yttrium lutetium oxide (YLuO3) (space group R32) | r²SCAN | volumetric mass density: 7.362 g/cm^3 | mean NN distance: 2.208 Å | unit-cell parameter a: 5.709 Å | c: 14.95 Å | avg. NN distance at the Lu site (6 neighbors): 2.246 Å
intermetallic Au2Al3 (space group P-3m1) | r²SCAN | volumetric mass density: 8.941 g/cm^3 | mean NN distance: 2.578 Å | unit-cell parameter a: 4.282 Å | c: 5.554 Å | avg. NN distance at the Au site (11 neighbors): 2.872 Å
intermetallic CaMgSn (space group F-43m) | r²SCAN | volumetric mass density: 3.350 g/cm^3 | mean NN distance: 3.089 Å | unit-cell parameter a: 7.134 Å | avg. NN distance at the Sn site (8 neighbors): 3.089 Å
intermetallic Zn5Pb (space group R32) | PBEsol | volumetric mass density: 8.086 g/cm^3 | mean NN distance: 2.632 Å | unit-cell parameter a: 4.559 Å | c: 18.28 Å | avg. NN distance at the Zn site (12 neighbors): 2.996 Å